Simulation summary

| Crystal | Space group | Case | Method | Remark | Result |
|---|---|---|---|---|---|
| baddeleyite-type HfO2 | - | Nb replacing Hf next to a Hf vacancy (NbHf–VHf), at the lowest point of the migration energy curve | r2SCAN meta-GGA | a rival form or path lies close; not checked against measurements | min eig(P_ij), elastic dipole tensor, q = -3, E_F − E_VBM = 0 (positive for expansion) -0.1 eV; intermediate principal value of the elastic dipole tensor (positive = expansive) for charge state -3, Fermi level at the VBM 0.8 eV; P_1 in the -3 charge state for E_F = E_v (elastic dipole principal values ordered P_1 ≥ P_2 ≥ P_3, positive for dilatation of the crystal) 14.7 eV |
| tetragonal intermetallic ZrAl3 | I4/mmm, no. 139 | (0 0 1) slab, outer planes as cut: Zr/Al/Al2/Al at depths of 0.0/0.1/2.3/4.4 Å, axes: 4.0 × 4.0 × 17.3 Å | rev-vdW-DF2 | not checked against measurements | E_surf (at mid-range chemical potentials) 2.3 J m⁻²; E_surf (Al-poor limit) 2.1 J m⁻²; E_surf (Al-rich limit) 2.5 J m⁻² |